Computed values

Cs3KAu2AsP [Pm], +2% biaxial strain in the (001) plane by DFT (r2SCAN) → theoretical smallest direct gap 1.167 eV
Ga2GeS [R-3m, #166] by DFT (PBEsol) → lowest optical phonon at the zone centre (negative if imaginary) 102.6 cm⁻¹